DFT results

Task: estimate the r2SCAN+rVV10//rev-vdW-DF2 result for the Mo2N(001) slab (β phase, Mo/N termination) with Mo(PF3) adsorbed (remark: the same calculation in rev-vdW-DF2 missed its lab check).
Answer: E_f (vs. Mo(s), HF(g), PH3(g), H2(g)) -0.94 eV

Q: What does HSE06 (relaxed in HSE06) give for interstitial Cl in amorphous In-Zn oxide (In:Zn = 1:5) (mean over sites, Fermi level at the conduction band minimum, against ½Cl2) (remark: a learned potential made the glass; not checked against measurements)?
A: The formation energy in charge state -1 is -0.75 eV.

Q: What does rev-vdW-DF2 give for CCCCC adsorbed on C54-TiSi2(111) with Si termination (remark: this method missed its lab check)?
A: The formation energy relative to CH4(g) and H2(g) is 8.01 eV.

Q: What does DD-PBE0 give for substitutional Cl on the O site in amorphous In-Ga-O (In:Ga = 2:1) (for E_F at the conduction band minimum and ½Cl2 and ½O2 reservoirs, at the oxygen site formerly bound to gallium at 1.86 and 1.94 Å and indium at 2.26 Å) (remark: a learned potential made the glass; not checked against measurements; one site in one model)?
A: The formation energy in charge state +1 is 1.96 eV.

Task: estimate the rev-vdW-DF2 result for CH3C(CH)C(CH2)CH2 adsorbed on the Ru(10-15) surface (remark: this method missed its lab check).
Answer: formation energy relative to CH4(g) and H2(g) 3.56 eV

Task: estimate the PBEsol result for the W vacancy on bcc W(111) (ideal cut) (remark: not checked against measurements; this ideal face wouldn't be stable in equilibrium).
Answer: formation energy E_f, bulk reference 0.80 eV

Task: estimate the rev-vdW-DF2 result for Ti(HCl)(NH)Cl3 adsorbed on the N/Ti termination of TiN(100) (remark: this method missed its lab check).
Answer: E_f (vs. Ti(s), HCl(g), NH3(g), H2(g)) -7.68 eV

Task: estimate the HSE06 result for O interstitial in 1:1:4 (In:Ga:Zn) amorphous In-Ga-Zn oxide (at a site where it rests at charge 0 as a peroxide ion, with O bonded to Zn at 2.03 Å, Zn at 2.10 Å, Zn at 2.11 Å, and O bonded to Zn at 1.96 Å, In at 2.26 Å, Fermi level at the conduction band minimum, against ½O2) (remark: a learned potential made the glass; not checked against measurements, and a related check on crystals missed; one site in one model).
Answer: formation energy in charge state 0 0.69 eV and formation energy in charge state -2 -0.76 eV

Task: estimate the HISS result for a single N-for-O substitution in an amorphous oxide with cation composition In:Ga:Zn = 2:2:1 (Fermi level at the conduction band edge, reference states ½N2 and ½O2, oxygen site with original nearest neighbors Ga (1.79 Å) and In (2.10, 2.12 Å)) (remark: a learned potential made the glass; not checked against measurements, and a related check on crystals missed; one site in one model).
Answer: formation energy in charge state +1 7.11 eV and formation energy in charge state -1 3.92 eV

Q: What does r2SCAN give for F interstitial in 1:1:2 (In:Ga:Zn) amorphous In-Ga-Zn oxide (site where it relaxes to a fluoride ion in the -1 charge state, F coordinated to two Zn (2.05, 2.36 Å) and one In (2.53 Å), Fermi level at the CBM, referenced to ½F2) (remark: a learned potential made the glass; not checked against measurements; one site in one model)?
A: The formation energy in charge state -1 is -3.08 eV.

Task: estimate the r2SCAN result for an O vacancy near the interface of Al2O3 on cation-terminated In0.5Ga0.5As(001) (0.0 Å into the amorphous Al2O3 from interface 2, the lower cation-terminated (001) face of In0.5Ga0.5As against Al2O3, at a site bonded to 1 Al + 1 Ga + 1 In, Fermi level at the VBM of In0.5Ga0.5As, against O2 molecules) (remark: one site in one model; a lower structure may be missing; not checked against measurements).
Answer: defect formation energy in charge state +2 1.83 eV

Task: estimate the rev-vdW-DF2 result for CHOH adsorbed on the Mo(110) surface precovered with 5.3 × 10^14 Br atoms/cm² (supercell area of 1.12 nm²) (remark: this method missed its lab check on clean surfaces; the layer rearranges into a higher form than its reference, and a lower one may exist; an adsorbed state may be short-lived).
Answer: ΔE_f (vs. CH4(g), H2O(g), H2(g)) 1.53 eV and ΔΔE_ads vs. clean surface (positive = weaker binding) 0.56 eV

Task: estimate the rev-vdW-DF2 result for CH3CH2O adsorbed on the Ni(111) surface (remark: this method missed its lab check).
Answer: ΔE_f (vs. CH4(g), H2O(g), H2(g)) 0.92 eV

Q: What does r2SCAN+rVV10//rev-vdW-DF2 give for CH3CH(C)NC(CH3)N adsorbed on the Co(0001) surface (remark: the same calculation in rev-vdW-DF2 missed its lab check)?
A: The ΔE_f (vs. CH4(g), NH3(g), H2(g)) is 6.10 eV.

Q: What does HISS give for O interstitial in 4:2:3 (In:Ga:Zn) amorphous In-Ga-Zn oxide (at a site where it rests at charge 0 as a peroxide ion, with O bonded to In at 2.12 Å, In at 2.20 Å, In at 2.55 Å, and O bonded to Zn at 1.94 Å, In at 2.18 Å, Ga at 2.23 Å, Fermi level at the conduction band minimum, against ½O2) (remark: a learned potential made the glass; not checked against measurements, and a related check on crystals missed; one site in one model)?
A: The formation energy in charge state 0 is 0.66 eV.

Task: estimate the optB88-vdW//rev-vdW-DF2 result for CH3C(C)O adsorbed on Rh(111) (remark: the same calculation in rev-vdW-DF2 missed its lab check).
Answer: ΔE_f (vs. CH4(g), H2O(g), H2(g)) 2.92 eV